SrCaGaSbO6 (I-4, #82) by PBEsol (remark: doubtful: the cell and its end members may not have kept one structure) → mixing enthalpy with respect to I4/m Sr2GaSbO6 and I4/m Ca2GaSbO6 2.956 meV per atom
WPt2S6 (C2/m, #12) by r²SCAN+rVV10 → heat of formation -0.44 eV atom⁻¹